Calculated properties

At the r2SCAN meta-GGA level, F trapped at a vacancy of Hf in HfC in Fm-3m (remark: not checked against measurements; the lone vacancy reconstructs, with host C displaced off the lattice sites) shows a log10 of the vacancies per host atom needed to trap half of the F (100 °C) of -75.4, a log10 of the vacancies per host atom needed to trap half of the F (400 °C) of -41.4 and a log10 of the vacancies per host atom needed to trap half of the F (800 °C) of -25.6.